[r²SCAN+rVV10] cesium uranate (space group Pnma), (001) face: ionization energy = 2.73 eV
[DFT-r2SCAN] Ra2OsO6 (space group P-3m1): bulk modulus B0 = 80 GPa
[DFT-r2SCAN] Cs₄LiSnWO₃F₉ (space group R3m): V/N = 18.4 Å3/atom
[DFT-r2SCAN] Be₂Zn₃Al₅As₅Te₅ (space group P222₁): modulus of rigidity (G) = 37 GPa, Young's modulus (Y) = 93 GPa